Computed values

Q: What does hybrid DFT (HSE06) give for SrMg2N2 (space group P-3m1) (+0.75% uniaxial strain along [1-100])?
A: The calculated electronic band gap is 2.85 eV.

Q: What does r²SCAN-L give for Cd$_{2}$HgSe$_{2}$Te (space group P3m1, trigonal)?
A: The calculated electronic band gap is 0.00 eV.

Task: estimate the hybrid DFT (HSE06) result for CO$_{3}$Sr (space group R3m, rhombohedral) (+1.5% uniaxial strain along [0001], other dimensions held).
Answer: calculated electronic band gap 6.22 eV

Q: What does DFT (PBEsol) give for HfVSi2O7 (space group C2)?
A: The calculated electronic band gap is 0.91 eV.

Task: estimate the DFT (r2SCAN) result for AuF$_{5}$Rb$_{2}$ (space group P4/mmm, tetragonal) (remark: doubtful: two programs disagree under PBEsol).
Answer: calculated electronic band gap 0.65 eV

Task: estimate the MS-PBEl result for Ga$_{2}$MnNi$_{3}$ (space group P-3m1, trigonal).
Answer: calculated electronic band gap 0.00 eV

Task: estimate the DD-RSH-CAM result for CsSbSr (space group P4/nmm, tetragonal).
Answer: calculated electronic band gap 2.11 eV

Q: What does hybrid DFT (HSE06) give for GaSiTa$_{6}$ (space group Pm-3, cubic)?
A: The calculated electronic band gap is 0.00 eV.